Formula  Symmetry  Theory  Result
SrBi2IrO6  No. 14  DFT (r2SCAN)  energy above the convex hull 65 meV/atom; cohesive energy of the solid 4.57 eV per atom; volumetric mass density 8.90 g/cm^3; formation enthalpy with spin-orbit coupling -1.451 eV per atom
CaIrO3-type aluminum(III) oxide  -  DFT (r2SCAN)  distance between the nearest aluminum and oxygen atoms 1.86 angstrom
Na5Ti2S6  No. 15  DFT (r2SCAN)  calculated smallest direct band-gap energy E_g,dir 1.41 eV
Rb2Mg(SeO4)2·6H2O  No. 14  DFT (r2SCAN)  magnitude of the Mg quadrupole coupling constant 4.76 MHz; highest Mg NQR frequency 1.39 MHz; zz component of the Se electric-field-gradient tensor in its principal axis system -1.51 ×10²¹ V/m²; η_Q(Se) 0.75